Computed values

We ran r2SCANh on Li3TlO2 (space group C2) and found that its calculated smallest valence-to-conduction band separation at the same k-point is 2.33 eV, its ρ is 5.97 g/cm^3 and its formation energy ΔEcp relative to the most competing phases is 21 meV/atom.
We ran HSE06 on monoclinic Cu2HfTeS2 (space group C2/m) and found that its calculated smallest valence-to-conduction band separation at the same k-point is 0.42 eV.
We ran r2SCAN+rVV10 on monoclinic TlScAlF7 (space group P21) and found that its formation energy is -3.7 eV/atom.
When perovskite CuSeO3 (space group Pnma) is calculated with r2SCAN+rVV10, the ρ is 5.53 g/cm^3, the formation energy ΔEcp relative to the most competing phases is -10 meV/atom and the atomisation energy per atom is 3.90 eV/atom.
When MnAsO4 (space group C2/c) is calculated with r2SCAN, the ρ is 4.56 g/cm^3, the formation energy ΔEcp relative to the most competing phases is 7 meV/atom and the atomisation energy per atom is 4.55 eV/atom.
When rhombohedral PbTeBr6 (space group R-3) is calculated with r2SCAN, the ρ is 4.89 g/cm^3, the formation energy ΔEcp relative to the most competing phases is 50 meV/atom and the atomisation energy per atom is 2.25 eV/atom.
We ran r2SCAN on monoclinic Na2LiBO3 (space group P21/m) and found that its volume per atom is 11 A^3/atom.
When orthorhombic CrAsO4 (space group Cmcm) is calculated with r2SCAN, the ρ is 4.77 g/cm^3 and the atomisation energy per atom is 4.72 eV/atom.
We ran r2SCAN+rVV10 on monoclinic FeCl3 (space group C2/c) and found that its total magnetic moment per atom is 0.0 μB/atom.
We ran PBE on rhombohedral Tl3VO4 (space group R3m) and found that its total magnetic moment per atom is 0.0 μB/atom.
When NbIrSi (space group Pnma) is calculated with PBE, the ρ is 11.55 g/cm^3, the atomisation energy per atom is 7.16 eV/atom and the electronic density of states at the Fermi level N(EF) is 0.23 per eV per atom.
When SrSO4 (space group I41/a) is calculated with r2SCAN, the total magnetic moment per atom is 0.0 μB/atom.
When tetragonal LiOH (space group P4/nmm) is calculated with r2SCAN+rVV10, the calculated monolayer Eg,dir − Eg is 0.00 eV, the monolayer ionization potential is 5.44 eV, the vacuum-level shift from one side of a freestanding layer to the other is 0.00 eV, the calculated band gap shift of the free-standing single layer relative to the bulk is -0.20 eV and the isolated-layer net areal moment density m/A is 0 μB per nm².
When hexagonal TlMnRhSe3 (space group P63mc) is calculated with r2SCAN, the volume per atom is 23 A^3/atom.
We ran r2SCAN on cubic MnZrF6 (space group Fm-3m) and found that its largest local moment is 4.25 Bohr magnetons, its μ_0M_s is 0.00 T and its FM stabilisation energy against the most favourable competing order is -2 meV per magnetic atom.
We ran HSE06 on monoclinic ordered Zr0.5Ti0.5S3 (space group Pm) and found that its calculated smallest valence-to-conduction band separation at the same k-point is 1.50 eV.